Computed values

Task: estimate the SevenNet-l3i5 (machine-learned potential) result for the (100) surface of WCrSi4 (C2/m) (15.3 Å film).
Answer: surface energy 1.48 J/m²

Task: estimate the DFT (PBE) result for a (11-20)-oriented surface of Cs2AgGaCl6 (P-3m1) (film thickness 11.1 Å).
Answer: surface energy 0.12 J/m²

Q: What does MACE-MPA-0 (machine-learned potential) give for a (1 0 0)-oriented surface of matlockite-type BaHCl (film thickness 8.7 Å)?
A: The surface energy is 0.44 J/m².

Task: estimate the DFT (r2SCAN) result for a (1 0 0)-oriented surface of orthorhombic Cu2GeSe3 (film thickness 4.0 Å) (remark: doubtful: it includes the strain energy of another functional's geometry).
Answer: surface energy 0.32 J/m²

Task: estimate the DFT-LDA result for a (0001)-oriented surface of alpha-quartz GeO2 (film thickness 5.6 Å).
Answer: surface energy 2.02 J/m²

Task: estimate the DFT (PBE) result for a (1 1 1)-oriented surface of cubic Mg2Sn (film thickness 15.6 Å) (remark: doubtful: it includes the strain energy of another functional's geometry).
Answer: surface energy 0.44 J/m²

Task: estimate the DFT (PBEsol) result for a (0 1 0)-oriented surface of β-ZrSi (film thickness 19.9 Å) (remark: doubtful: it includes the strain energy of another functional's geometry).
Answer: surface energy 2.22 J/m²

Task: estimate the PW91 result for the (11-20) surface of LuF3 (P-3m1) (3.9 Å film) (remark: doubtful: it includes the strain energy of another functional's geometry).
Answer: surface energy 0.24 J/m²

Q: What does DFT-LDA give for a (1 0 0)-oriented surface of NbMoAs2 (Imm2) (film thickness 8.3 Å)?
A: The surface energy is 2.33 J/m².

Task: estimate the DFT (PBE) result for a (0 1 0)-oriented surface of MgCoF4 (Cmmm) (film thickness 6.6 Å) (remark: doubtful: it includes the strain energy of another functional's geometry).
Answer: surface energy 0.50 J/m²

Q: What does DFT (PBE) give for a (11-20)-oriented surface of CoPdNi (P3m1) (film thickness 7.8 Å) (remark: doubtful: it includes the strain energy of another functional's geometry)?
A: The surface energy is 1.73 J/m².

Task: estimate the WC result for a (0 1 0)-oriented surface of In2AlAs3 (Imm2) (film thickness 6.3 Å) (remark: doubtful: it includes the strain energy of another functional's geometry).
Answer: surface energy 0.63 J/m²

Task: estimate the PW91 result for a (10-10)-oriented surface of Al6SbP2As3 (P31m) (film thickness 6.0 Å) (remark: doubtful: it includes the strain energy of another functional's geometry).
Answer: surface energy 0.73 J/m²

Task: estimate the DFT (PBEsol) result for a (1 0 0)-oriented surface of ScTaB2 (Pmn21) (film thickness 9.4 Å).
Answer: surface energy 2.92 J/m²

Q: What does SevenNet-l3i5+D3(BJ) (machine-learned potential) give for a (0 0 1)-oriented surface of wolframite InNbO4 (film thickness 7.8 Å)?
A: The surface energy is 1.43 J/m².

Task: estimate the optB88-vdW result for a (1 0 0)-oriented surface of C49 TiSi2 (Cmcm) (film thickness 3.5 Å) (remark: doubtful: it includes the strain energy of another functional's geometry).
Answer: surface energy 2.16 J/m²

Task: estimate the DFT-LDA result for the (100) surface of FeB-type HfSi (Pnma) (13.6 Å film) (remark: doubtful: it includes the strain energy of another functional's geometry).
Answer: surface energy 2.75 J/m²

Task: estimate the DFT (PBEsol) result for a (0 1 0)-oriented surface of TiPtSi (Pnma) (film thickness 3.8 Å) (remark: doubtful: it includes the strain energy of another functional's geometry).
Answer: surface energy 2.47 J/m²

Q: What does PBE+rVV10L give for a (1 1 0)-oriented surface of Ni2MgSn (Fm-3m) (film thickness 10.8 Å) (remark: doubtful: it includes the strain energy of another functional's geometry)?
A: The surface energy is 1.23 J/m².

Q: What does DFT (PBEsol) give for a (11-20)-oriented surface of ScInGaN3 (P3m1) (film thickness 9.5 Å)?
A: The surface energy is 1.96 J/m².

Q: What does DFT (r2SCAN) give for a (0 0 1)-oriented surface of Nb2W3Mo2 (C2/m) (film thickness 14.0 Å) (remark: doubtful: it includes the strain energy of another functional's geometry)?
A: The surface energy is 3.79 J/m².

Q: What does DFT (PBE) give for a (1 0 0)-oriented surface of VRuN (I-4m2) (film thickness 10.1 Å)?
A: The surface energy is 1.45 J/m².

Task: estimate the DFT (PBEsol) result for a (0 1 0)-oriented surface of Ge2SiN4 (P21/m) (film thickness 4.5 Å).
Answer: surface energy 2.46 J/m²

Task: estimate the SevenNet-0 (machine-learned potential) result for a (0 0 1)-oriented surface of rock-salt GaN (film thickness 10.6 Å).
Answer: surface energy 0.58 J/m²

Task: estimate the DFT (PBEsol) result for a (11-20)-oriented surface of ilmenite CdSnO3 (film thickness 8.2 Å).
Answer: surface energy 1.15 J/m²

Task: estimate the SevenNet-l3i5 (machine-learned potential) result for a (10-10)-oriented surface of FePd (R-3m) (film thickness 3.9 Å).
Answer: surface energy 1.33 J/m²

Task: estimate the MACE-MPA-0 (machine-learned potential) result for a (11-20)-oriented surface of CdZn4S5 (R3m) (film thickness 7.7 Å).
Answer: surface energy 0.35 J/m²

Task: estimate the DFT (PBEsol) result for a (10-10)-oriented surface of NiAuSn2 (P-3m1) (film thickness 10.9 Å) (remark: doubtful: it includes the strain energy of another functional's geometry).
Answer: surface energy 0.97 J/m²

Task: estimate the DFT-LDA result for a (0 0 1)-oriented surface of PdNi (C2/m) (film thickness 4.3 Å) (remark: doubtful: it includes the strain energy of another functional's geometry).
Answer: surface energy 2.45 J/m²

Q: What does PET-MAD-S 1.6 (machine-learned potential) give for the (110) surface of antifluorite Li2S (Fm-3m) (10.1 Å film)?
A: The surface energy is 0.61 J/m².

Task: estimate the CHGNet 0.3.0 (machine-learned potential) result for the (111) surface of Ru (Fm-3m) (19.6 Å film).
Answer: surface energy 1.62 J/m²

Q: What does DFT (PBE) give for a (1 0 0)-oriented surface of Hf4ZnSi (I422) (film thickness 9.9 Å)?
A: The surface energy is 2.17 J/m².